compound  symmetry  functional  result
monoclinic FrHBr2  #15  r2SCAN+rVV10  electron mass (at 6° from [10−1]) 0.41 m_e; electron mass (across that direction) 0.38 m_e
Cs2TaI5Cl  I4mm  r2SCAN+rVV10  electron mass (in the ab plane) 1.8 m_e; electron mass (along c) 1.0 m_e
rhombohedral Na6Ca3P4S16  #160  r²SCAN  electron mass (in the ab plane) 8.0 m_e; electron mass (along c) 0.78 m_e
hexagonal RaH2  #194  r²SCAN  electron mass (in the ab plane) 0.43 m_e; electron mass (along c) 0.27 m_e